N at an interstitial site in baddeleyite (ZrO2) (charge 0, spin 1/2, about C1 symmetry, nucleus: Zr with 7 O at 2.08 to 2.32 Å and 1 N at 2.22 Å, 2.22 Å from the atom with the most spin) was studied in DD-PBE0 on HSE06 geometries (remark: this charge is never the stable one; the isotropic part lacks core polarization), where its axial hyperfine parameter b of ⁹¹Zr (defined by A∥ = a + 2b) equals -0.20 MHz.
Within DD-PBE0 on HSE06 geometries, a defect pair of the O self-interstitial and H at an interstitial site in ZrHfO4 (Pc) (polar orthorhombic phase, Hf and Zr in alternate (001) planes, charge 0, spin 1/2, about C1 symmetry, nucleus: Zr with 8 O at 2.08 to 2.25 Å, 2.23 Å from the atom with the most spin) (remark: this charge is never the stable one; the isotropic part lacks core polarization) is found to have an axial hyperfine parameter b of ⁹¹Zr (defined by A∥ = a + 2b) of 0.79 MHz.